## low-density amorphous structure of InGaZnO<sub>4</sub> at 5.24 grams per cubic centimetre, O atom (bonded to 1 In, 1 Ga and 1 Zn; 3.65 Å from the defect) at an O vacancy (charge 0; the missing O was bonded to 2 In and 2 Zn; nearest metals In at 2.1 Å, In at 2.1 Å, Zn at 2.5 Å, Zn at 2.6 Å and Ga at 3.7 Å)
DFT (r2SCAN) results
remark: such values missed their lab check; a learned potential made the glass; includes a lasting rearrangement of the glass
C_Q (e²qQ/h) of ¹⁷O: 4.96 MHz
electric field gradient asymmetry parameter: 0.78